{"compound": "MnPd3Ga2", "space_group": "P4/mmm", "method": "PET-OMat-S (machine-learned potential)", "formation energy from the elements [eV per atom]": -0.5}
{"compound": "ZrSn2Se6", "space_group": "R-3", "system": "sheet, 1 layer", "method": "r2SCAN", "remark": "doubtful: it includes the strain energy of another functional's geometry", "formation energy from the elements [eV per atom]": -0.7}
{"compound": "Pd8Al", "space_group": "I4/mmm", "method": "LAK", "remark": "doubtful: it includes the strain energy of another functional's geometry", "formation energy from the elements [eV per atom]": -0.2}
{"compound": "SrAgCuGe2", "space_group": "I-4m2", "method": "MACE-MPA-0 (machine-learned potential)", "formation energy from the elements [eV per atom]": -0.3}
{"compound": "Mg3Lu4Co2", "space_group": "P2/m", "method": "HSE06", "formation energy from the elements [eV per atom]": 0.0}
{"compound": "Ba4SeSTe2", "space_group": "Pmm2", "method": "SCAN", "formation energy from the elements [eV per atom]": -2.2}
{"compound": "Sc2InAl2N5", "space_group": "Imm2", "method": "HSE06", "formation energy from the elements [eV per atom]": -1.2}
{"compound": "GaScAlN2P", "space_group": "Cm", "method": "PBEsol", "formation energy from the elements [eV per atom]": -0.9}
{"compound": "BaCuSn", "space_group": "C2/m", "method": "LDA", "remark": "doubtful: it includes the strain energy of another functional's geometry", "formation energy from the elements [eV per atom]": -0.4}
{"compound": "Y3AlSe2", "space_group": "Immm", "method": "PBEsol", "formation energy from the elements [eV per atom]": -1.4}
{"compound": "ZrNbNiSi2", "space_group": "C2/m", "method": "PBEsol", "formation energy from the elements [eV per atom]": -0.9}
{"compound": "Gd2S3-type Sc2O3", "method": "mBEEF", "remark": "doubtful: it includes the strain energy of another functional's geometry", "formation energy from the elements [eV per atom]": -3.7, "experiment": "Sc2O3 (Ia-3): formation enthalpy -455.6 kcal/mol (298 K)"}
{"compound": "Ag6TeO6", "space_group": "R-3", "method": "MACE-MPA-0 (machine-learned potential)", "formation energy from the elements [eV per atom]": -0.5}
{"compound": "HgZnSeTe", "space_group": "Pmn21", "method": "PBEsol", "formation energy from the elements [eV per atom]": -0.3}
{"compound": "Hf3Ta2Se10", "space_group": "C2/m", "method": "BEEF-vdW", "remark": "doubtful: it includes the strain energy of another functional's geometry", "formation energy from the elements [eV per atom]": -1.1}
{"compound": "FePt2Ga", "space_group": "I4/mmm", "method": "PBEsol", "formation energy from the elements [eV per atom]": -0.4}
{"compound": "TiNi3Zn2", "space_group": "P-3m1", "method": "LDA", "formation energy from the elements [eV per atom]": -0.4}
{"compound": "SnO2", "space_group": "P63/mmc", "method": "MS2", "formation energy from the elements [eV per atom]": -1.3, "experiment": "SnO2 (tetragonal, P42/mnm): formation enthalpy -577.63 kJ/mol, or -1.9956 eV/atom (298 K)"}
{"compound": "WRu3Si2", "space_group": "P4/mmm", "method": "LDA", "remark": "doubtful: it includes the strain energy of another functional's geometry", "formation energy from the elements [eV per atom]": -0.5}
{"compound": "Hf7TiC8", "space_group": "C2/m", "method": "BEEF-vdW", "remark": "doubtful: it includes the strain energy of another functional's geometry", "formation energy from the elements [eV per atom]": -1.0}
{"compound": "YAl2In3Te6", "space_group": "C2/m", "method": "mBEEF", "formation energy from the elements [eV per atom]": -0.5}
{"compound": "ZrCrGe", "space_group": "P-62m", "method": "PBEsol", "formation energy from the elements [eV per atom]": -0.5}
{"compound": "Cd5S3Te2", "space_group": "R3m", "method": "HSE06", "formation energy from the elements [eV per atom]": -0.7}
{"compound": "CuAuAg7", "space_group": "P312", "method": "HSE06", "formation energy from the elements [eV per atom]": 0.0}